Calculated properties

rutile SnO2 [P42/mnm], Ta on Sn's site next to Zn on Sn's site, charge +1, spin 1, about C1 symmetry | PBEsol on HSE06 geometries (remark: not a gapped ground state in this method) | net spin on all the O atoms 2.03 electrons | net spin on all the Sn atoms -0.05 electrons | net spin on all the Ta atoms 0.00 electrons | net spin on all the Zn atoms 0.02 electrons